{"compound": "Ga2Al2P3Sb", "space_group": "Pm", "method": "DFT (LDA)", "longitudinal wave speed c_L in a polycrystal [km s⁻¹]": 6.005, "shear sound speed (polycrystalline) [km s⁻¹]": 3.448, "Debye characteristic temperature from elastic data [K]": 409.0}